According to HISS, interstitial hydrogen in amorphous indium gallium tin oxide (In:Ga:Sn = 4:1:1) (155-atom sample no. 6, Fermi level at the conduction band minimum, against ½H2) (remark: a learned potential made the glass; not checked against measurements; includes a lasting rearrangement of the glass) has a most-stable-site formation energy (charge -1, OH plus two adjacent trapped electrons) of -0.55 eV. At the r2SCAN meta-GGA level, interstitial hydrogen in amorphous indium gallium magnesium oxide (In:Ga:Mg = 1:1:1) (mean over samples, Fermi level at the conduction band minimum, against ½H2) (remark: a learned potential made the glass; not checked against measurements) shows a min. E_f over sites (charge state +1) of -0.88 eV and a lowest formation energy over sites at charge -1, considering only hydride configurations at -1 of 0.56 eV. At the HISS level, oxygen vacancy in amorphous In–Ga–Zn–O (In:Ga:Zn = 3:2:1) (174-atom sample no. 8, Fermi level at the conduction band minimum, against ½O2) (remark: a learned potential made the glass; not checked against measurements) shows a min. E_f over sites (charge state +2) of 2.88 eV.